Computed values

With r²SCAN with HSE06 band edges, we obtain for interstitial O in rutile HfO2 in P42/mnm a (0/-2) defect level above the top of the valence band of 2.13 eV and a (0/-2) defect level below the bottom of the conduction band of 3.51 eV. Calculations on interstitial tellurium (Te(i)) in Al1 Ga1 Te3 in Cc with HSE06 yield a (+2/+1) defect level above the top of the valence band of 0.23 eV, a (+2/+1) defect level below the bottom of the conduction band of 1.18 eV, a (+1/0) defect level above the top of the valence band of 0.28 eV and a (+1/0) defect level below the bottom of the conduction band of 1.12 eV. With HSE06, we obtain for a strontium-on-zirconium antisite defect (SrZr) in O8 P2 Sr1 Zr1 in P-1 (remark: further charges may be stable) a (-1/-2) defect level above the top of the valence band of 1.34 eV and a (-1/-2) defect level below the bottom of the conduction band of 4.75 eV. Calculations on a rhenium dopant on a molybdenum site (ReMo) in hexagonal MoTe2 with r²SCAN+rVV10 with HSE06 band edges yield a (+1/0) defect level above the top of the valence band of 0.89 eV, a (+1/0) defect level below the bottom of the conduction band of 0.30 eV, a (0/-1) defect level above the top of the valence band of 1.16 eV and a (0/-1) defect level below the bottom of the conduction band of 0.03 eV.